DFT results

DD-r2SCAN predicts that titanium-site chromium in anatase TiO$_2$ (net spin 2 μB at charge 0 and 3 μB at charge -1) (remark: such values missed their lab check) has a ΔE$_{rel}$ at q = 0, initial geometry q = -1 of 1.04 eV, a Huang–Rhys factor in charge state 0, starting from the geometry of charge state -1 of 18, an effective vibrational quantum ħΩ at charge 0 along the generalized coordinate Q between charge states 0 and -1 of 52 meV, a ΔE$_{rel}$ at q = -1, initial geometry q = 0 of 1.16 eV, a Huang–Rhys factor in charge state -1, starting from the geometry of charge state 0 of 21 and an effective vibrational quantum ħΩ at charge -1 along the generalized coordinate Q between charge states 0 and -1 of 49 meV.
HISS gives Sb on La's site in hexagonal La2O3 [P-3m1] (net spin 0 μB at charge +2 and 1 μB at charge +1, in a metastable form at charge +1) (remark: one charge is never the lowest (negative U); such values missed their lab check) a ΔE$_{rel}$ at q = +2, initial geometry q = +1 of 2.78 eV and a ΔE$_{rel}$ at q = +1, initial geometry q = +2 of 1.73 eV.